First-principles data

LAK on r²SCAN geometries run on Nb_Ge-doped rutile-type GeO2 (P42/mnm) at 2.08% Ge-site occupancy (7.5×10^20 cm^-3), periodic array of neutral dopants, at the undoped r2SCAN lattice, no spin-orbit coupling (remark: not checked against measurements; one dopant per cell can't show mixed charge states) finished: ratio of free-carrier concentration in the host bands to dopant concentration = 0.00
DFT (r2SCAN) run on Ti-substituted Zn2SnO4 (P4122) (6.25% Sn-site substitution, [Ti] = 7.7×10²⁰ cm⁻³), periodic array of neutral dopants, at the undoped r2SCAN lattice, no spin-orbit coupling (remark: not checked against measurements) finished: ratio of free-carrier concentration in the host bands to dopant concentration = 0.00
TASK on r²SCAN geometries run on InSb (space group F-43m) doped with 4.5×10²⁰ cm⁻³ As occupying 3.12% of the Sb sublattice, periodic array of neutral dopants, at the undoped r2SCAN+rVV10 lattice, no spin-orbit coupling (remark: not checked against measurements) finished: ratio of free-carrier concentration in the host bands to dopant concentration = 0.00
DFT (r2SCAN) run on cubic SrTiO3 (Pm-3m) with Sn on 6.25% of the Ti sites (1.0×10²¹ cm⁻³), periodic array of neutral dopants, at the undoped r2SCAN lattice, no spin-orbit coupling (remark: not checked against measurements; forms that distort the whole host were lower) finished: ratio of free-carrier concentration in the host bands to dopant concentration = 0.00
r²SCAN on r²SCAN+rVV10 geometries run on 2H-MoSe2 (P63/mmc) with F on 6.25% of the Se sites (2.0×10²¹ cm⁻³), bulk layered crystal, periodic array of neutral dopants, at the undoped r2SCAN+rVV10 lattice, site symmetry m, no spin-orbit coupling (remark: not checked against measurements; another form is close in energy, and other methods may prefer it; one dopant per cell can't show mixed charge states) finished: ratio of free-carrier concentration in the host bands to dopant concentration = 0.00
TASK on r²SCAN geometries run on InP (F-43m) with Tl on 1.56% of the In sites (3.1×10²⁰ cm⁻³), periodic array of neutral dopants, at the undoped r2SCAN+rVV10 lattice, no spin-orbit coupling (remark: not checked against measurements) finished: ratio of free-carrier concentration in the host bands to dopant concentration = 0.00
DFT (r2SCAN) run on Zn2SnO4 (P4122) doped with 3.1×10^21 cm^-3 Zr on Sn sites (25% substitution), periodic array of neutral dopants, at the undoped r2SCAN lattice, no spin-orbit coupling (remark: not checked against measurements) finished: ratio of free-carrier concentration in the host bands to dopant concentration = 0.00
HSE06 on r²SCAN geometries run on diamond (space group Fd-3m) doped with 1.56 at.% substitutional silicon on carbon sites (2.8×10²¹ atoms/cm³), periodic array of neutral dopants, at the undoped r2SCAN lattice, no spin-orbit coupling (remark: not checked against measurements) finished: ratio of free-carrier concentration in the host bands to dopant concentration = 0.00, calculated energy gap of the pure host crystal = 5.295 eV
LAK on r²SCAN geometries run on anatase TiO2:Sn (I41/amd) with Sn_Ti on 6.25% of Ti sites, 1.8×10²¹ cm⁻³, periodic array of neutral dopants, at the undoped r2SCAN lattice, no spin-orbit coupling (remark: not checked against measurements) finished: ratio of free-carrier concentration in the host bands to dopant concentration = 0.00
DFT (r2SCAN) run on Pb-substituted AlN (P63mc, Al-site dopant fraction 2.78%, dopant concentration 1.3×10²¹ cm⁻³), periodic array of neutral dopants, at the undoped r2SCAN lattice, no spin-orbit coupling (remark: not checked against measurements; one dopant per cell can't show mixed charge states) finished: ratio of free-carrier concentration in the host bands to dopant concentration = 0.00
HSE06 on r²SCAN geometries run on InAs (F-43m) with Ga on 3.12% of the In sites (5.6×10²⁰ cm⁻³), periodic array of neutral dopants, at the undoped r2SCAN+rVV10 lattice, no spin-orbit coupling (remark: not checked against measurements) finished: ratio of free-carrier concentration in the host bands to dopant concentration = 0.00, calculated energy gap of the pure host crystal = 0.385 eV, calculated gap between occupied and unoccupied bands of the doped supercell at the sampled k-points = 0.361 eV
HSE06 on r²SCAN+rVV10 geometries run on 2H-WSe2 (P63/mmc) substitutionally doped with molybdenum to 6.7×10²⁰ cm⁻³ (4.17% of the tungsten sites), bulk layered crystal, periodic array of neutral dopants, at the undoped r2SCAN+rVV10 lattice, no spin-orbit coupling (remark: not checked against measurements) finished: ratio of free-carrier concentration in the host bands to dopant concentration = 0.00, calculated energy gap of the pure host crystal = 1.497 eV, calculated gap between occupied and unoccupied bands of the doped supercell at the sampled k-points = 1.489 eV